First-principles data

| formula | symmetry | case | theory | remark | result |
|---|---|---|---|---|---|
| rhombohedral HfSrS<sub>3</sub> | #148 | - | DFT (r2SCAN) | - | magnetic moment per atom 0.00 μB/atom |
| trigonal GaCuSiP<sub>2</sub>S | #144 | (10-10) surface | r2SCAN+rVV10 | may be polar | surface formation energy 1.00 J m-2 |
| monoclinic Al<sub>4</sub>SrO<sub>7</sub> | #15 | - | a learned potential, quasi-harmonic to first order, on a structure that the potential relaxed and DFT didn't | - | average linear thermal expansion coefficient at room temperature (machine-learning potential) 2.9 ppm/°C; mean linear thermal expansion coefficient from 300 to 1000 K predicted by a machine-learning potential 4.4 ppm/°C; average Grüneisen parameter at room temperature from a machine-learning potential 0.47; thermal pressure coefficient at room temperature from a machine-learning potential 1.00 MPa/K |
| monoclinic Sn<sub>4</sub>GaTlK<sub>2</sub> | #9 | - | DFT (r2SCAN) | - | mean atomic volume 31.2 A^3/atom |
| Cs2ZnAlAs2Br | I-4m2 | temperature: 300 | Boltzmann equation in r2SCAN | - | orientation-averaged phonon thermal conductivity at room temperature from r²SCAN Boltzmann transport calculations 1.49 W/m-K; r2SCAN BTE phonon thermal conductivity κ<sub>ph</sub> in the direction of poorest heat conduction at room temperature 0.66 W/m-K; κ<sub>L</sub>,max/κ<sub>L</sub>,min at room temperature (r2SCAN, BTE) 2.91; average frequency-normalised phonon broadening at room temperature at the r2SCAN level 2.5 %; fractional contribution of intermode tunnelling to κ<sub>ph</sub> at room temperature from the phonon Boltzmann equation in r2SCAN 6.76 % |
| monoclinic Hf<sub>2</sub>LuCaN<sub>4</sub> | #10 | (111) surface | DFT (r2SCAN) | - | E<sub>vac</sub> − E<sub>F</sub> 1.81 eV |
| Sr2NiH6 | Cmce | - | DFT (r2SCAN) | - | formation energy -0.53 eV atom⁻¹ |
| tetragonal TaCu<sub>2</sub>AgTe<sub>4</sub> | #111 | - | DFT (r2SCAN) | - | formation energy -0.31 eV atom⁻¹ |